Simulation summary

Task: estimate the DFT (PBEsol) result for Cu diffusion along the coincidence interface of Ru(0001) with O-terminated α-quartz SiO2(0001) (matched at 13:4 surface cells, rotated by 13.9°, SiO2 strained by -0.9% and -0.9%) (remark: the same calculation in r2SCAN missed its lab check; an idealized interface).
Answer: relative energy of substitutional Cu, referenced to the most stable Cu state there 0.00 eV, ΔE(Cu_Ru–V_Ru) vs. the lowest-energy Cu configuration there 0.35 eV and ΔE of the Cu interstitial or interstitialcy vs. the most stable Cu configuration there 0.47 eV